formula & space group & system & theory & remark & result \\
\hline
Zr7C2N5 & C2/m, #12 & neutral N-site vacancy (site 1 of 3), supercell size: 42 atoms & PBEsol & - & density of states within about 0.4 eV of the Fermi level 0.273 states/eV per atom \\
β-W-type InNb3 & - & substitutional Re on the Nb site, 1 out of 24 & HSE12 & - & density of states within about 0.4 eV of the Fermi level 0.900 states/eV per atom \\
VPt6Pd intermetallic & P4/mmm, #123 & neutral Pt-site vacancy (next to 8 Pt and 4 V), supercell size: 32 atoms & r2SCAN+rVV10 & - & density of states within about 0.4 eV of the Fermi level 0.945 states/eV per atom \\
strontium bismuth telluride (Sr4BiTe3) & Pm-3m, #221 & substitutional I on the Te site, 1 out of 12 & rVV10 & - & density of states within about 0.4 eV of the Fermi level 0.465 states/eV per atom \\
titanium molybdenum boride (TiMoB4) & P6/mmm, #191 & substitutional C on the B site, 1 out of 16 & PBEsol & - & density of states within about 0.4 eV of the Fermi level 0.363 states/eV per atom \\
Fe2Co2PtNi3 intermetallic & Pmm2, #25 & - & SCAN+rVV10 & - & density of states within about 0.4 eV of the Fermi level 0.584 states/eV per atom; spin polarisation near the Fermi level -53.73 %; largest spin moment on one atom 3.221 μB \\
Ba2Pd4CuSn3 intermetallic & P-4m2, #115 & substitutional Cs on the Ba site, 1 out of 8 & GAM & - & density of states within about 0.4 eV of the Fermi level 0.581 states/eV per atom \\
Sr2Ag3Zn4Sn intermetallic & C222, #21 & - & PBEsol & - & density of states within about 0.4 eV of the Fermi level 0.449 states/eV per atom \\
barium cobalt arsenide (BaCo6As4) & I4/mmm, #139 & substitutional Ga on the As site (4-fold site), 1 out of 16 & r2SCAN+SOC & - & density of states within about 0.4 eV of the Fermi level 0.652 states/eV per atom \\
Ag3Al5 intermetallic & P1, #1 & - & r2SCAN+D4+SOC & - & density of states within about 0.4 eV of the Fermi level 0.263 states/eV per atom \\
PtPdSn4 & P4/mmm & Au substituting for Pt, 1 in 4 & OFR2 & - & density of states within about 0.4 eV of the Fermi level 0.394 states/eV per atom \\
Sr4Zn & I4/mmm & Li substituting for Zn, 1 in 5 & r2SCAN+SOC & - & density of states within about 0.4 eV of the Fermi level 1.063 states/eV per atom \\
D024 Pt3Ti & P6_3/mmc, #194 & substitutional Re on the Pt site (site 1 of 2), 1 out of 24 & optB88-vdW & doubtful: the average over energy may be far from the value at the Fermi level itself, and can even change the other way & density of states within about 0.4 eV of the Fermi level 0.537 states/eV per atom \\
hafnium titanium gallium carbide (HfTiGaC) & P-3m1, #164 & - & HSE06 & - & density of states within about 0.4 eV of the Fermi level 0.269 states/eV per atom \\
Mg3Ir2RhSn3 & P-62m & neutral Ir vacancy, 27-atom cell & HSE06 & - & density of states within about 0.4 eV of the Fermi level 0.358 states/eV per atom \\
Y5Zn2Bi intermetallic & I4/mcm, #140 & substitutional Pd on the Zn site, 1 out of 8 & r2SCAN+SOC & - & density of states within about 0.4 eV of the Fermi level 0.778 states/eV per atom \\
calcium copper nitride (Ca2CuN2) & I4/mmm, #139 & neutral Cu antisite on the Ca site, supercell size: 25 atoms & r2SCAN & - & density of states within about 0.4 eV of the Fermi level 0.509 states/eV per atom \\
Fe9Co2Pt & P4/mmm & neutral Co vacancy, 24-atom cell & optB88-vdW & - & density of states within about 0.4 eV of the Fermi level 0.767 states/eV per atom; spin polarisation near the Fermi level -29.85 %; net spin moment of the cell 53.38 μB; largest spin moment on one atom 2.768 μB \\
LaZnGa3 & I4mm & Al substituting for Ga (5-fold site), 1 in 15 & r2SCAN & - & density of states within about 0.4 eV of the Fermi level 0.248 states/eV per atom \\
Ti2MoNi intermetallic & P4/mmm, #123 & - & rev-vdW-DF2 & - & density of states within about 0.4 eV of the Fermi level 0.931 states/eV per atom \\
Sr2CaAu2 & P4/mbm & Cd substituting for Ca, 1 in 6 & r2SCAN & - & density of states within about 0.4 eV of the Fermi level 0.575 states/eV per atom \\
barium lead tantalum oxide (BaPbTa2O6) & Cmmm, #65 & - & r2SCAN & - & density of states within about 0.4 eV of the Fermi level 0.344 states/eV per atom \\
Ti2CSi MAX phase & - & - & optB88-vdW & - & density of states within about 0.4 eV of the Fermi level 0.392 states/eV per atom \\
MgLaRu intermetallic & P31m, #157 & neutral interstitial H, supercell size: 27 atoms & HISS & - & density of states within about 0.4 eV of the Fermi level 0.380 states/eV per atom \\
Ag2Cu7 intermetallic & P-31m, #162 & - & HSE12s & - & density of states within about 0.4 eV of the Fermi level 0.259 states/eV per atom \\
6R-tantalum disulphide & R3m, #160 & substitutional Cr on the Ta site (site 1 of 2), 1 out of 8 & rVV10 & - & density of states within about 0.4 eV of the Fermi level 0.479 states/eV per atom; spin polarisation near the Fermi level -5.04 %; net spin moment of the cell 2.9 μB; largest spin moment on one atom 2.451 μB \\
Hf6PtAl2 intermetallic & P-62m, #189 & substitutional Zn on the Al site, 1 out of 6 & HSE06 & - & density of states within about 0.4 eV of the Fermi level 0.648 states/eV per atom \\
ScCu2Al & Fm-3m & neutral Cu-on-Al antisite, 32-atom cell & WC & - & density of states within about 0.4 eV of the Fermi level 0.447 states/eV per atom \\
Pt4S4Se3Te & Pm, #6 & - & r2SCAN+D3(BJ) & - & density of states within about 0.4 eV of the Fermi level 0.168 states/eV per atom \\
dihafnium silicide & I4/mcm, #140 & substitutional As on the Si site, 1 out of 8 & PBEsol & - & density of states within about 0.4 eV of the Fermi level 0.437 states/eV per atom \\
niobium chromium silicide (Nb2Cr3Si) & P6_3/mmc, #194 & substitutional As on the Si site, 1 out of 6 & r2SCAN & - & density of states within about 0.4 eV of the Fermi level 0.521 states/eV per atom \\
Mo11VTa12C4N12 & I4mm, #107 & - & r2SCAN & - & density of states within about 0.4 eV of the Fermi level 0.415 states/eV per atom \\